First-principles data

We ran r2SCAN with HSE06 band edges on Ho on top of AlGaSb2(110) (remark: this method failed a lab check: a barrier's change between two contacts on one III–V crystal; this method failed a lab check: a barrier's change between two nitrides or other such compounds on Si or Ge; 4f levels left out) and found that its electron barrier is 0.25 eV and its hole barrier is 0.59 eV.
We ran r2SCAN+rVV10 with HSE06 band edges on 1L-Bi2Se3 on a Ru(11-20) electrode (remark: the sheet didn't stay whole; this method failed a lab check: a barrier's change between two contacts, against spectra) and found that its electron barrier is -0.597 eV.
When a film of Rh(111) on LaScO3(010) (orthorhombic perovskite type) is calculated with r2SCAN+rVV10 with HSE06 band edges, the electron barrier is 3.25 eV.
When Y3Si5 on top of AlGaAs2(110) is calculated with r2SCAN with HSE06 band edges (remark: this method failed a lab check: a barrier's change between two contacts on one III–V crystal; this method failed a lab check: a barrier's change between two nitrides or other such compounds on Si or Ge), the electron barrier is 0.90 eV and the hole barrier is 0.84 eV.